First-principles data

r2SCAN run on orthorhombic ordered SrSn1.5Ge0.5 (No. 25) finished: plasma energy = 4.48 eV, RMS Fermi velocity = 8.52 ×10⁵ m/s, resistivity–mean free path product (ρλ) = 21.8 ×10⁻¹⁶ Ω m², lowest Drude plasma frequency = 3.97 eV, largest intraband plasma frequency = 5.14 eV, resistivity–mean free path product along the best axis = 18.3 ×10⁻¹⁶ Ω m²
r2SCAN run on rhombohedral Ni2Cu3 (No. 166) finished: saturation magnetization = 0.15 T, DOS spin polarization at EF = -30 %
HSE06 run on orthorhombic Bi2HfS5 (No. 63) finished: calculated direct band gap = 2.13 eV, calculated energy gap including spin-orbit interaction = 1.39 eV, calculated lowest direct energy gap with spin–orbit effects = 1.55 eV
r2SCAN run on orthorhombic Ni2InSn (No. 59) finished: Re(ε) at 633 nm = -7.8, imaginary part of the dielectric function at 633 nm = 11
r2SCAN with spin–orbit coupling run on rooseveltite (bismuth arsenate) finished: valence-band spin splitting = 0.00 meV, valence-band spin-splitting coefficient α = 0.00 eV Å, spin splitting of the conduction band = 0.00 meV, coefficient α of the linear-in-k spin splitting in the conduction band = 0.00 eV Å
r2SCAN+rVV10 run on triclinic C13H10O3 (No. 2) finished: average Bader volume per C atom = 9.4 Å3, average Bader volume per H atom = 6.5 Å3, average Bader volume per O atom = 15.9 Å3
r2SCAN run on Zr2NbB6 (P6/mmm) finished: DOS at EF = 0.20 per eV per atom
r2SCAN+rVV10 shifted to the HSE06 gap run on trigonal Tl6SeS2 (No. 157) finished: static refractive index n(0) = 3.51, high-frequency dielectric constant = 12.3, refractive index n (λ = 589 nm) = 4.58, optical birefringence (λ → ∞) = 0.128, birefringence value (Δn) at λ = 589 nm = 0.751, energy at which direct absorption first reaches 1 per micrometre = 1.59 eV
r2SCAN+rVV10 run on monoclinic Sn4AsTe2S (No. 10) finished: CIELAB lightness L* = 87, CIELAB a* (+ red, − green) = 0.00, color parameter b* = 1, C* (CIELAB color) = 1
r2SCAN run on NiIrSn2 (Pmma) finished: imaginary dielectric function ε2 (interband only) at 0.5 eV = 48, imaginary dielectric function ε2 (interband only) at 0.75 eV = 42, imaginary dielectric function ε2 (interband only) at 1 eV = 31, imaginary dielectric function ε2 (interband only) at 1.25 eV = 23, imaginary dielectric function ε2 (interband only) at 1.5 eV = 21, imaginary dielectric function ε2 (interband only) at 2 eV = 14
r2SCAN run on hexagonal SrAuGe (No. 194) finished: total ms (with SOC) = 0.35 μB per formula unit
r2SCAN run on CaLa3Pt8 (R3m) finished: calculated energy gap including spin-orbit interaction = 0.00 eV
GW (G0W0 from r2SCAN) run on rhombohedral silver chromium disulfide (No. 160) finished: calculated direct band gap = 2.29 eV, calculated energy gap including spin-orbit interaction = 2.18 eV, QP weight at the VBM = 0.72, quasiparticle weight at the conduction band minimum = 0.71
r2SCAN+rVV10 run on monoclinic C8H5F2N3S (No. 14) finished: average volume per atom = 10.5 Å^3/atom
r2SCAN run on monoclinic K3La2YO6 (No. 12) finished: principal EFG component Vzz at the La site = 19.9 ×10²¹ V/m², quadrupole asymmetry parameter for lanthanum = 0.02, La quadrupolar coupling magnitude = 98.9 MHz, highest NQR transition frequency for La = 21.2 MHz, principal EFG component Vzz at the Y site = 6.67 ×10²¹ V/m², quadrupole asymmetry parameter for yttrium = 0.03
r2SCAN run on tetragonal Y2Rh3IrGe4 (No. 115) finished: Re(ε) at 633 nm = 0.69, imaginary part of the dielectric function at 633 nm = 16